Calculated properties

Crystal & Space group & System & Method & EA [eV] & experimental value \\
\hline
Ba2InO3Br(100) & #129 & 10.6 Å thick layer & r²SCAN & 2.81 & - \\
BiTeS(001) & #12 & 11.3 Å thick layer & GGA-PBEsol & 3.95 & - \\
Sn2PtS6 & R-3 & sheet, 2 layers & LDA & 4.94 & - \\
GeSi5(100) & #31 & hydrogen-terminated film, 7.7 Å thick & LDA & 3.68 & - \\
La2RuAlO6(11-20) & #148 & 5.5 Å thick layer & HSE & 2.83 & - \\
AlBAs2(11-20) & #160 & 3.7 Å thick layer & optB88-vdW & 4.30 & - \\
BaCaCdAs2(100) & #36 & 6.6 Å thick layer & HISS & 3.02 & - \\
stannic sulfide & #166 & free-standing 2D crystal, 1-layer slab & PBEsol+D3(BJ) & 5.18 & SnS2 (P-3m1): electron affinity 4.24 eV \\